Q: What does r²SCAN+SOC give for PtPd2Ni5Si4 in Pm?
A: The density of electronic states g(E) within roughly 0.4 eV on either side of the Fermi level is 0.250 states/eV per atom.

Task: estimate the PET-OMAD-S (machine-learned potential) result for an As-on-Sn substitution (AsSn) in hexagonal ZrCuSn in P6̄m2 (site fraction 1/12).
Answer: substitutional energy -0.53 eV

Q: What does TASK give for Sn substituting for Mo in scheelite-type BaMoO4 in I41/a (1 in 8)?
A: The M_tot per cell is 2.042 Bohr magnetons and the largest local magnetic moment (spin contribution) is 0.389 Bohr magnetons.

Q: What does DFT (PBEsol) give for monoclinic Cs₄RhO₄ in C2/m?
A: The largest local magnetic moment (spin contribution) is 1.527 Bohr magnetons and the median of the optical transition energies is 5.397 eV.

Task: estimate the DFT (PBEsol) result for the (11-20) surface of Ge4S2SeTe in R3m (7.8 Å film).
Answer: E_surf 0.27 J/m²

Task: estimate the DSH result for a neutral He interstitial defect (Heᵢ) in tetragonal Pb₅Se₄Te in I4/mmm (supercell of 30 atoms).
Answer: computed widest gap in the density of states around EF 0.539 eV and computed highest occupied to lowest unoccupied eigenvalue gap 0.539 eV

Q: What does MACE-MPA-0 (machine-learned potential) give for a neutral P vacancy defect (VP) (next to 2 Nb and 4 Ta) in monoclinic Ta₃Nb₃AsP₅ in Cm (36-atom cell, μi = μi(pure element))?
A: The formation enthalpy is 3.35 eV.

Task: estimate the DFT (PBEsol) result for the (100) surface of KFeAgF6 in C2 (8.8 Å film).
Answer: magnetic moment 0.44 μB/atom

Task: estimate the r²SCAN+D3(BJ) result for a neutral S-on-Sn antisite in SnZrNb2S8 in P3m1 (48-atom cell).
Answer: average nearest-neighbor outward relaxation at the defect site -0.088 Å and largest host-atom relaxation distance 0.091 Å

Task: estimate the OFR2 result for monoclinic Sc₂Te₅S in Cm.
Answer: computed band gap 0.00 eV

Q: What does HSE06 hybrid DFT give for orthorhombic KHS in Pmc2₁?
A: The energy at which optical absorption first reaches 10 per micrometre is 5.982 eV, the reflectance R at λ = 589 nm is 5.177 %, the n(589 nm) is 1.589, the absorption index k at 589 nm is 0.000, the n(193 nm) is 2.049 and the absorption index k at 193 nm is 0.258.

Q: What does optB88-vdW give for rhombohedral Yb₂PdIr₃ in R3̄m?
A: The density of electronic states g(E) within roughly 0.4 eV on either side of the Fermi level is 0.714 states/eV per atom.

Task: estimate the r²SCAN+rVV10 result for orthorhombic Na₂Ga₂GeS₆ in Fdd2.
Answer: computed widest gap in the density of states around EF 3.199 eV and computed highest occupied to lowest unoccupied eigenvalue gap 3.199 eV
As measured, it has a band gap of 3.29 eV (orthorhombic).

Task: estimate the MACE-MPA-0 (machine-learned potential) result for a neutral Mn vacancy in MgMn2Cl6 in C2/m (36-atom cell, from the pure elements) (remark: not the ground state; doubtful: it includes the strain energy of another functional's geometry).
Answer: formation enthalpy 1.98 eV

Task: estimate the HISS+SOC result for MgTeMoO6 in P21212.
Answer: computed band gap 4.68 eV

Task: estimate the HSE06 hybrid DFT result for a (100)-oriented orthorhombic CsTlCu₂Cl₄ surface in I222 (7.4 Å thin film).
Answer: computed minimum direct band gap 4.651 eV